First-principles data

Task: estimate the GGA-PBEsol result for BiCoS (space group Pmn2_1).
Answer: formation energy -0.29 eV atom⁻¹

Task: estimate the GGA-PBEsol result for ZnCuTi4 (space group P4/mmm).
Answer: formation energy -0.14 eV atom⁻¹

Q: What does r2SCAN+D3(BJ)-ATM give for Zr2Ta (space group P6/mmm)?
A: The formation energy is 0.15 eV atom⁻¹.

Q: What does GGA-PBEsol give for Ru2GeZn (space group P4/mmm)?
A: The formation energy is -0.13 eV atom⁻¹.

Q: What does MACE-MPA-0 (machine-learned potential) give for SnAuCo (space group I4/mmm)?
A: The formation energy is 0.06 eV atom⁻¹.

Task: estimate the r²SCAN result for PbMn3 (space group P6_3/mmc) (remark: doubtful).
Answer: formation energy 0.14 eV atom⁻¹

Measurements on In2S3 (I41/amd) find a formation enthalpy of -355.6 kJ/mol (298 K).
Task: estimate the LDA result for In2S3 (space group C2/m) (remark: doubtful: it includes the strain energy of another functional's geometry).
Answer: formation energy -0.64 eV atom⁻¹

Q: What does optB86b-vdW give for SnCuAu4 (space group Cmmm) (remark: doubtful: it includes the strain energy of another functional's geometry)?
A: The formation energy is -0.02 eV atom⁻¹.

Task: estimate the r²SCAN result for HgCs2FBr3 (space group Immm).
Answer: formation energy -1.73 eV atom⁻¹

Task: estimate the LAK result for Cd2Hg2CaS5 (space group Imm2) (remark: doubtful: it includes the strain energy of another functional's geometry).
Answer: formation energy -0.82 eV atom⁻¹

Q: What does PET-OMat-S+D3(BJ) (machine-learned potential) give for La5LiS8 (space group I-4)?
A: The formation energy is -2.27 eV atom⁻¹.

Task: estimate the LDA result for BaAl2Te4 (space group Cccm) (remark: doubtful: it includes the strain energy of another functional's geometry).
Answer: formation energy -0.86 eV atom⁻¹